DFT results

Q: What does r2SCAN give for As_N (site 2 of 5) in Hf3ZrTiN5 (R3m, #160) (1 in 20)?
A: The density of states within about 0.4 eV of the Fermi energy is 0.324 states/eV per atom.

Task: estimate the HSE06 result for YPtAu2 (I-4m2, #119).
Answer: density of states within about 0.4 eV of the Fermi energy 0.260 states/eV per atom

Task: estimate the PBEsol result for V_Zn^{×} (next to 6 Hf, 3 In and 2 Zn) in Hf2Zn3In (Fmmm, #69) (36-atom cell).
Answer: density of states within about 0.4 eV of the Fermi energy 0.537 states/eV per atom

Task: estimate the r2SCAN result for A15 Mo3Ir.
Answer: density of states within about 0.4 eV of the Fermi energy 1.067 states/eV per atom

Task: estimate the r2SCAN result for Fe3Pd2Pt2Ni2 (Cm).
Answer: density of states within about 0.4 eV of the Fermi energy 0.674 states/eV per atom, electron spin polarization in an energy window around EF -61.48 %, largest local magnetic moment (spin contribution) 3.350 Bohr magnetons and energy relative to the composition-weighted average of Fe3Pt4Ni2 and Fe3Pd4Ni2 in their C2/m forms -8.319 meV atom⁻¹

Task: estimate the HSE06 result for NbB2 (P-3m1).
Answer: density of states within about 0.4 eV of the Fermi energy 0.295 states/eV per atom

Task: estimate the PBEsol result for V_As^{×} in UAsS (I4/mmm, #139) (30-atom cell).
Answer: density of states within about 0.4 eV of the Fermi energy 1.697 states/eV per atom, electron spin polarization in an energy window around EF 65.97 % and largest local magnetic moment (spin contribution) 1.777 Bohr magnetons

Task: estimate the SOGGA result for Hf_Mo in A15 Mo3Sn (Pm-3n, #223) (1 in 24).
Answer: density of states within about 0.4 eV of the Fermi energy 0.551 states/eV per atom

Task: estimate the r2SCAN+SOC result for Hf2Cu2GeSiSb2 (P-4m2, #115).
Answer: density of states within about 0.4 eV of the Fermi energy 0.217 states/eV per atom

Q: What does PBEsol give for Sr2IrAuC (P4/mmm, #123)?
A: The density of states within about 0.4 eV of the Fermi energy is 0.355 states/eV per atom.

Task: estimate the HISS result for V_Ag^{×} in Ca5Ag (C2/m, #12) (36-atom cell).
Answer: density of states within about 0.4 eV of the Fermi energy 0.804 states/eV per atom

Task: estimate the r2SCAN+SOC result for Ta_Ti (site 2 of 2) in Zr2Ti3VC6 (P4/mmm, #123) (1 in 12).
Answer: density of states within about 0.4 eV of the Fermi energy 0.269 states/eV per atom

Task: estimate the PBEsol result for SrAuAl6 (P4/mmm).
Answer: density of states within about 0.4 eV of the Fermi energy 0.245 states/eV per atom

Q: What does r2SCAN+rVV10 give for Al substituting for Ga (next to 4 Co and 4 Fe) in FeCo3Ga4 (P4/mmm) (6.25% Al) (remark: doubtful)?
A: The density of states within about 0.4 eV of the Fermi energy is 0.470 states/eV per atom, the electron spin polarization in an energy window around EF is -14.79 %, the total spin moment per cell is 12.09 Bohr magnetons and the largest local magnetic moment (spin contribution) is 2.612 Bohr magnetons.

Task: estimate the r2SCAN result for Mg_Pt in Cu3Au-type VPt3 (8.33% Mg).
Answer: density of states within about 0.4 eV of the Fermi energy 0.770 states/eV per atom, electron spin polarization in an energy window around EF 75.37 %, total spin moment per cell 6.763 Bohr magnetons and largest local magnetic moment (spin contribution) 1.894 Bohr magnetons

Task: estimate the r2SCAN+D3(BJ) result for As_N in delta′-niobium mononitride (P6_3/mmc, #194) (1 in 18).
Answer: density of states within about 0.4 eV of the Fermi energy 0.219 states/eV per atom